{"compound": "bare germanium (001) wafer surface, 2×1 reconstructed", "system": "reaction PH2C(CH3)3(g) → PHC(CH3)3* + H* (dissociative adsorption) at neighbouring atoms of two dimers in one row (bare Ge and bare Ge), surface cell area 2.56 nm²", "method": "r²SCAN+rVV10", "product-state bond length of the newly formed P–Ge bond [Å]": 2.33, "product-state bond length of the newly formed H–Ge bond [Å]": 1.54}